First-principles data

We ran r²SCAN with a full core hole on an O atom (neighbours In at 2.08 Å (which has 6 O), In at 2.16 Å (6 O), In at 2.18 Å (6 O)) in amorphous multicomponent oxide with In, Ga and Zn cations in a mole ratio of 2:3:1 (melt-quench model no. 1, without defects, 1 eV smearing, energy calibration from the experimental ZnO peak position) (remark: such values missed their lab check; a learned potential made the glass) and found that its rising-edge energy at 0.25 Mb in the O K-edge absorption spectrum is 531.12 eV, its O K-edge absorption centroid position in the 528–548 eV window is 537.86 eV, its E_peak (O K-edge XAS, peak 1 of 2) is 532.6 eV and its absorption peak position E_peak at the O K edge (peak 2 of 2) is 536.9 eV. We ran PBEsol on r²SCAN geometries on vacancy-mediated migration of In in hexagonal WC (space group No. 187) (substituting for W, as a complex with a vacant W site) (remark: not checked against measurements) and found that its impurity–vacancy binding energy (positive if attractive) is 0.91 eV. When adsorbed WBr5 reacting with adsorbed Si to give adsorbed WBr4 plus adsorbed SiBr on the Si-terminated (112) surface of tetragonal WSi2 precovered with 14.5 Si per nm² (1.24 nm² surface supercell) is calculated with optB88-vdW//rev-vdW-DF2 (remark: the same calculation in rev-vdW-DF2 missed its lab check on clean surfaces' barriers; it may split as it lands; the surface itself rearranges; the search may have missed a lower arrangement of the layer; only an estimate, as no saddle converged), the activation barrier from reactants adsorbed at infinite separation is 1.54 eV. When an interstitial N atom (N_i) in ordered Hf0.5Zr0.5O2 (space group No. 7) (total magnetization (μB): 0 for q = +1, 1 for q = 0) is calculated with r2SCAN meta-GGA (remark: such values missed their lab check), the E(q = +1, R_eq of q = 0) − E(q = +1, R_eq of q = +1) is 1.36 eV. When a Ga atom (bonded to 4 O; 3.30 Å from the defect) at an O vacancy holding two H (charge +2; as one H on metal and a hydroxyl; the missing O was bonded to 2 In and 2 Zn; nearest metals In at 2.1 Å, In at 2.1 Å, Zn at 2.2 Å, Zn at 2.5 Å and Ga at 3.4 Å) in InGaZnO4 quenched into the amorphous state at 3 K ps⁻¹ is calculated with r2SCAN meta-GGA (remark: not checked against measurements; a learned potential made the glass; without the cell's charged background, about 0.2 eV higher per unit of positive charge; with the core hole its sign may differ), the ΔE_B(Ga 1s, initial state) with respect to the pristine-film Ga average is -0.01 eV and the initial-state gallium 1s core-electron binding energy minus that of the same atom without the defect is 0.08 eV. We ran harmonic transition-state theory on r²SCAN+rVV10//rev-vdW-DF2 on the reaction Ru(C2H5)Cp(CO)2* → Ru(cyclo[CCHCHCHCH])(C2H5)(CO)2* + H* on Ru(10-15) precovered with 4.1 C2H5 per nm² (1.69 nm² surface supercell) (remark: the same calculation in rev-vdW-DF2 missed its lab check on clean surfaces' barriers; the barrier may be far too high, as the path may not begin at the reactant's lowest pose; may be too fast, as any rise to the separated fragments isn't counted) and found that its log10 k_f(200 °C) in s⁻¹ is 7.6, its log10 k_f(300 °C) in s⁻¹ is 8.5 and its log10 k_f(400 °C) in s⁻¹ is 9.2. We ran r²SCAN+rVV10 on the reaction Si-O + HCl → Si-Cl + H-O of one molecule with one Si-O bond in amorphous Hf2Si2O5N2 (at one 1.6 Å bond picked for a low transition state and for a low product, with the attacked Si bonded to 3 O and 1 N, and the leaving O to 1 Si and 1 Hf at an angle of 137° to the bond) (remark: this method missed its lab check on reaction energies; a learned potential made the glass; other bonds change too; the search is unsure in glasses with a metal; the attacked bond doesn't fully break) and found that its reaction energy relative to the gas-phase molecule and the pristine glass (negative = exothermic) is -0.20 eV. We ran r²SCAN+rVV10 on one Mn atom on free-standing pristine graphene, at 2% biaxial tension (where it lands) and found that its net atomic charge of Mn from Bader analysis is 0.66 e and its minimum Mn–C distance is 2.50 Å. We ran r²SCAN+rVV10 on an isolated Mo adatom on NH-terminated TiN(111) (1 ML NH on the sites of the next N layer) (remark: a lower site may have been missed; an idealized termination) and found that its adatom–H bond length (shortest) at the lowest-barrier diffusion transition state is 1.86 Å, its adatom z coordinate at the saddle point of the easiest hop, with the clean surface's topmost atom at z = 0 is -0.07 Å, its Bader charge at the saddle point for the most favorable hop is 1.06 e and its adatom local spin magnetic moment, magnitude, by Hirshfeld analysis at the saddle of the minimum-barrier hop is 0.00 Bohr magnetons. When polar orthorhombic (Pca21) Hf0.75Zr0.25O2 with Ca on 3.12% of the cation sites and compensating vacancies on 1.56% of the O sites (stress-free, one quasi-random Hf23Zr8CaO63 cell, uniform polarization reversal with the polar and spacer layers swapping roles) is calculated with r²SCAN+rVV10 (remark: not checked against measurements), the reaction energy of polarization switching, E_final − E_initial, without dopant rearrangement is 18.5 meV per formula unit and the switched charge density along c divided by two (P_s) is 49.5 μC/cm2. When CH3CH2I* → CH2CH2I* + H* on Rh(111) at a MeCp precoverage of 1.9 nm⁻² (1.57 nm² surface supercell) is calculated with r²SCAN+rVV10//rev-vdW-DF2 (remark: the same calculation in rev-vdW-DF2 missed its lab check on clean surfaces' barriers; any barrier to entering the layer is left out; only an estimate, as no saddle converged; the slab's lower magnetic state isn't used; a reactant or product has no intact minimum; further bonds break past the saddle), the transition-state energy relative to the gas-phase reactant is -0.46 eV. We ran r²SCAN molecular dynamics on the Ga primary knock-on atom (PKA) in cubic GaP (space group No. 216) (PKA coordinated by 4 P, 144-atom supercell, 0 K, recoil direction [-1 -0.72 0.65], 11° from the direction to a bonded neighbor, impact parameter 0.5 Å with the P atom 2.3 Å ahead) (remark: not checked against measurements; from the kinematics of one head-on collision with a free atom) and found that its E_min of Xe ions to transfer E_d (any surviving defect) is 18.1 eV and its minimum incident electron energy to transfer the threshold displacement energy (any surviving defect) is 380 keV. When Zr-site Os (Os_Zr) in monoclinic ZrO2 (charge +1, spin 3/2, about C1 symmetry, nucleus: Zr with 7 O at 2.04 to 2.35 Å, 3.38 Å from the atom with the most spin) is calculated with PBEsol on HSE06 geometries (remark: hardly checked against measurements for such a metal; the isotropic part is numerically unsure by about 3 MHz; the isotropic part lacks core polarization), the a_iso(⁹¹Zr) is -6.50 MHz. When the gas-phase ion-pair formation e⁻ + Co(CO)2(NO)(NCMe) → Co(CO)2(NCMe)⁺ (rearranged) + NO⁻ + e⁻ (NCMe: acetonitrile) is calculated with B2GP-PLYP-D3(BJ)//ωB97X-D3(BJ) (remark: not checked against measurements), the 0 K thermochemical limit for the reaction is 7.25 eV. When an isolated Hf atom on pristine Pnma-NiSi(010) (b < a, c) is calculated with RPBE (remark: the same calculation in r2SCAN+rVV10 missed its lab check on metal adatoms; a lower site may have been missed; the adatom is metastable, as it's lower once it enters or rearranges the surface; the thin slab distorts; the surface is metastable, as it has a lower form), the adsorption energy relative to the free atom (negative = bound) is -6.260 eV. When an extra Ge atom in amorphous phosphosilicate with eight Si per P (total cell charge +2, mean over cells of the lowest-energy site) is calculated with r2SCAN meta-GGA (remark: the glass is a bond-switching model), the net atomic charge of Ge from Bader analysis is 1.45 e and the total magnetization is 0.0 Bohr magnetons. We ran PBEsol on rescaled r²SCAN geometries on a single O atom inserted into amorphous Ti38B25N37 (one cell, highest-energy saddle of the lowest-barrier percolating path, nearby atoms: B 1.39 Å, Ti 1.92 Å, Ti 1.99 Å, ZPE omitted) (remark: not checked against measurements; a cell of the glass isn't fully settled; the settled glass's own saddles weren't calculated, which makes the barrier unsure; for H in metallic glasses such barriers are mostly above the measured ones; a learned potential made the glass) and found that its energy barrier to permeation per permeating atom measured from gas-phase O2 (S = 1) is -2.05 eV and its activation energy for diffusion Q_d is 2.47 eV. When Hf on Y's site next to N on O's site in cubic Y2O3 (space group Ia-3) (charge -1, spin 1/2, on the Y site with 6 O at a mean 2.28 Å, about C1 symmetry, nucleus: Y with 6 O at 2.24 to 2.38 Å, 3.81 Å from the atom with the most spin) is calculated with HSE06 hybrid DFT, the site spin magnetisation (Voronoi-cell integration) is 0.128 electrons, the atomic s spin population ρ_s (PAW sphere) is 0.005 electrons, the atomic p spin population ρ_p (PAW sphere) is 0.019 electrons, the integrated d spin density inside the atomic PAW sphere is 0.059 electrons and the f-electron spin density integrated over the atomic PAW sphere is 0.004 electrons. When the recoil ejection of Ga from the surface of uncovered In0.5Ga0.5As(110) substrate (1.46 nm² cell at 0 K, Ga with 3 Ga-As bonds to the surface lying 0.84 Å below the highest atom, kick at 50° from the outward normal and a random open azimuth) is calculated with r²SCAN+rVV10 on r²SCAN geometries (remark: not checked against measurements), the unrelaxed removal energy of neutral Ga (all atoms fixed) is 6.04 eV. When the reaction AlH2(iPr-amd)* → AlH2* + iPr-amd* on Al-terminated NiAl(100) (iPr-amd: N,N'-diisopropylacetamidinate) is calculated with r²SCAN+rVV10//rev-vdW-DF2 (remark: this method puts whole depositions too far uphill), the Δ_rE for separately adsorbed species is -0.18 eV. When the etch step (*O)Si(OH)3 + H2O(g) → *OH + Si(OH)4(g) (H2O breaking the last Si-O back bond; once the site has reacted with 2 H2O) on α-cristobalite SiO2(101) with 4.9 NH2 per nm² (1.63 nm² cell) is calculated with r²SCAN+rVV10 (remark: the surface is metastable, as it has a lower form; charges from the smooth valence density), the AIM atomic charge of the reacting Si at the TS geometry is 3.21 e and the AIM atomic charge of the reacting H at the TS geometry is 0.66 e. When a Si vacancy with added 4 H near the interface of pseudomorphic Si0.5Ge0.5 on Si(001) (located in Si, interface 1 at a distance of 3.4 Å) is calculated with r2SCAN meta-GGA (remark: one site in one model; not checked against measurements), the total binding energy with respect to 4 isolated H atoms (positive = stable), with the charge state held at 0 is 12.19 eV, the energy released on binding 4 free H atoms, E_F = E_VBM of Si0.5Ge0.5 is 12.19 eV, the binding energy w.r.t. 4 gas-phase H atoms (positive when bound), mid-gap Fermi level of Si0.5Ge0.5 is 11.95 eV and the E_b relative to 4 isolated H atoms (E_b > 0 if bound), E_F at the conduction band minimum of Si0.5Ge0.5 is 11.53 eV. When the reaction O-H* + O-TiI3* → (O)2TiI2* + HI (later ligand exchange; following O-H* + TiI4 → O-TiI3* + HI; the grafted Ti is bonded to one O and one OH of the surface) on hydroxylated (001) surface of anatase TiO2, bearing 4.7 terminal OH groups per square nanometre (surface cell area 1.28 nm²) is calculated with transition-state theory on RPBE//r²SCAN+rVV10 (remark: r2SCAN+rVV10 missed its lab check on barriers), the log10 of the rate coefficient for crossing the barrier, in s⁻¹, at 100 °C is 10.1, the log10 of the rate coefficient for crossing the barrier, in s⁻¹, at 200 °C is 10.5, the log10 of the rate coefficient for crossing the barrier, in s⁻¹, at 300 °C is 10.8 and the log10 of the rate coefficient for crossing the barrier, in s⁻¹, at 400 °C is 11.0. We ran r2SCAN meta-GGA on a Zn atom (neighbours O at 1.93, 1.94, 1.97 and 2.03 Å; nearest metal Ga at 2.83 Å; 3.93 Å from the defect) at interstitial H (charge +1; as a hydroxyl; nearest metals Ga at 2.4 Å, In at 2.5 Å, In at 2.5 Å, Zn at 2.7 Å and Ga at 2.9 Å) in amorphous multicomponent oxide with In, Ga and Zn cations in a mole ratio of 1:3:2 (remark: not checked against measurements; a learned potential made the glass; without the cell's charged background, about 0.2 eV higher per unit of positive charge; with the core hole its sign may differ) and found that its ΔE_B(Zn 1s, initial state) with respect to the pristine-film Zn average is 0.05 eV and its initial-state zinc 1s core-electron binding energy minus that of the same atom without the defect is 0.40 eV. We ran HSE06 on r²SCAN geometries on a Ga atom (bonded to 5 O; 3.78 Å from the defect) at an O vacancy (charge +2; the missing O was bonded to 2 In and 1 Ga; nearest metals Ga at 2.6 Å, In at 2.6 Å, In at 2.8 Å, In at 3.2 Å and In at 3.4 Å) in amorphous In-Ga oxide (In:Ga = 2:1) (remark: such values missed their lab check; a learned potential made the glass; includes a lasting rearrangement of the glass) and found that its gallium-71 quadrupolar coupling C_Q is 21.6 MHz. We ran r²SCAN+rVV10 on rescaled rev-vdW-DF2 geometries on B occupying an interstitial site under the Ni-terminated (100) surface of delta-Ni2Si (in the b < a < c setting, B surface density 1.9 atoms/nm², most stable site in the first 2.15 Å below the surface) (remark: the same calculation in rev-vdW-DF2 missed its lab check on pure metals) and found that its energy with respect to surface-adsorbed B is -0.54 eV. We ran r2SCAN meta-GGA on a cubic FeAl(111) slab (space group No. 221) (16.4 Å slab cleaved between layers 0.82 Å apart to expose Fe and Al on opposite faces, positions optimized in the 1×1 cell, iron lying 1.19 Å below the highest atom of the iron face) (remark: a lower, probably false magnetic state was set aside) and found that its outward relaxation relative to the bulk-terminated position is 0.20 Å, its in-plane displacement from the bulk position is 0.00 Å, its Bader charge is -1.21 e and its minimum Fe-Al distance is 2.4 Å. When adsorbed SiH3SiHSiH3 on Si-terminated TaSi2(10-12) carrying 9.2 pre-adsorbed Cl per nm² (1.53 nm² surface supercell) is calculated with RPBE//rev-vdW-DF2 (remark: the same calculation in rev-vdW-DF2 missed its lab check on clean surfaces; the surface itself rearranges; the layer rearranges into a higher form than its reference, and a lower one may exist; the layer has a lower arrangement that the search missed; may include a further rebuilding of the surface; the layer is metastable), the formation energy ΔE_f with respect to gaseous SiH4 and H2 is 2.07 eV. When the F-Zr pair (F_O–Zr_Hf) in orthorhombic HfO2 (space group No. 29) (minimum-energy configuration at every charge state) is calculated with DD-r²SCAN (remark: the supercell may bias an open shell's anisotropy; not checked against measurements), the P_min (q = 0), lowest principal value of the elastic dipole tensor P_ij (P > 0 for expansion) is 1.9 eV, the intermediate eigenvalue of the elastic dipole tensor in charge state 0 (positive for lattice expansion) is 4.8 eV and the elastic dipole tensor, max. principal value (q = 0, > 0 for expansion) is 10.0 eV. We ran DD-PBE0 + transition-state theory with r²SCAN prefactors on amorphous indium titanium oxide (In:Ti = 5:1 in atomic ratio) with interstitial hydrogen (site average) (remark: a learned potential made the glass; not checked against measurements; only 5 of 18 sites gave a value) and found that its log10 of the rate in Hz at 100 °C for the lowest-barrier hop that takes H off a metal and into a hydroxyl, charge -1 is 3.1, its log10 of the rate in Hz at 250 °C for the lowest-barrier hop that takes H off a metal and into a hydroxyl, charge -1 is 6.0 and its log10 of the rate in Hz at 400 °C for the lowest-barrier hop that takes H off a metal and into a hydroxyl, charge -1 is 7.7. We ran HSE06 on r²SCAN+rVV10 geometries on Ca-Zr co-doped wurtzite GaN with 16.7% Ca and 16.7% Zr on the cation sites ((0001) film, 0% biaxial strain, one Ga32Ca8Zr8N48 SQS, lowest-barrier unconstrained switching path found, 48 f.u.) and found that its calculated bandgap (at the transition state) is 2.78 eV. When Hf on La's site next to Hf on La's site in hexagonal La2O3 (space group P-3m1) (charge -1, spin 1/2, about C1 symmetry, nucleus: La with 7 O at 2.31 to 2.79 Å, 3.84 Å from the atom with the most spin) is calculated with HSE06 hybrid DFT (remark: this charge is never the stable one; the cell is far too small for this state; the isotropic part lacks core polarization), the eigenvalue of the ¹³⁹La hyperfine interaction tensor with the smallest absolute value is 19.8 MHz, the intermediate-magnitude principal value of the HFC tensor A(¹³⁹La) is 20.7 MHz and the largest-magnitude principal value of the HFC tensor A(¹³⁹La) is 21.3 MHz.